First-principles data

1. MgCd7Se8 (F-43m): r²SCAN+rVV10 calculated bandgap 1.25 eV